Simulation summary

When a substitutional scandium impurity at the zirconium site (ScZr) (site 1 of 2) in TiZr<sub>4</sub>C<sub>5</sub> in C2/m (1 out of 12) is calculated with HSE12s, the density of states within about 0.4 eV of the Fermi energy is 0.134 states/eV per atom.
When a neutral Pb vacancy (next to 2 S and 4 Te) in Pb6STe5 in P-1 (24-atom cell) is calculated with LDA, the theoretical maximum bandgap in the neighbourhood of the Fermi energy is 0.805 eV and the theoretical E<sub>gap</sub> (HOMO-LUMO) is 0.000 eV.
When a (10-11) slab of PtRh (approx. thickness: 9 Å, orientation: {533} (parent cubic basis), substitution: Ag for outermost Pt) is calculated with mBEEF, the theoretical bandgap is 0.00 eV.
We ran HSE03 on the (101) surface of Ga<sub>2</sub>Co<sub>3</sub>V in P4/mmm (10.4 Å thick film) (remark: doubtful: it includes the strain energy of another functional's geometry) and found that its specific surface energy is 2.24 J/m^2.
When a sheet of ZrTi3Se8 in R-3m (2 layers) is calculated with r²SCAN+D3(BJ), the WF is 5.49 eV.
When the (100) surface of β-RbSiH<sub>3</sub> (13.8 Å thick film) is calculated with HISS+SOC, the theoretical bandgap is 3.56 eV.
We ran r²SCAN+SOC on a substitutional antimony impurity at the tellurium site (SbTe) (site 4 of 4) in Zn<sub>5</sub>Hg<sub>3</sub>S<sub>4</sub>Te<sub>4</sub> in Pm (1 out of 8) and found that its substitution energy is 1.40 eV.
We ran PBEsol on the (110) surface of AgIn4 in I4/m (19.5 Å film) and found that its average nearest-neighbor distance ⟨d<sub>NN</sub>⟩ is 2.904 Å, its film thickness measured between the outermost atomic centers is 18.27 Å and its minimum interatomic distance is 2.852 Å.